Computed values

Calculations on the reaction B-O + HBr → B-Br + H-O of one molecule with one B-O bond in borophosphosilicate glass with three B and two P to 14 Si (modelled as Si28B6P4O75) (at one 1.38 Å bond picked as typical, with the attacked B bonded to 3 O, and the leaving O to 1 B and 1 P at an angle of 142° to the bond, with the molecule beside it, before it reacts) with r2SCAN+rVV10 (remark: the glass is a bond-switching model) yield a B–O distance (attacked atom to leaving atom) of 1.38 Å, a r(B_attacked–Br_molecule) of 4.55 Å, a Br–H distance (Br from the molecule, H the transferred atom) of 1.43 Å and a distance of the transferred hydrogen atom from the leaving oxygen atom of 3.38 Å.